DFT results

Q: What does r²SCAN molecular dynamics give for the recoil ejection of SiF from the surface of HF-modified Si(100) (1.7 HF nm⁻² added to the bare p(2×2) buckled-dimer surface) (kick along the outward normal to the group SiF as a whole, which has 3 Si-Si bonds to the surface and whose Si lies 1.50 Å below the highest atom, 1.18 nm² cell at 0 K, one trajectory after a recoil of 8.453 eV)?
A: The attractive force drawing SiF back to the surface after 8.8 fs is 3.39 eV/Å, the attractive force drawing SiF back to the surface after 19.3 fs is 4.40 eV/Å, the attractive force drawing SiF back to the surface after 31.3 fs is 2.43 eV/Å, the attractive force drawing SiF back to the surface after 44.8 fs is 1.27 eV/Å, the attractive force drawing SiF back to the surface after 61.3 fs is 1.22 eV/Å and the attractive force drawing SiF back to the surface after 79.3 fs is 1.09 eV/Å.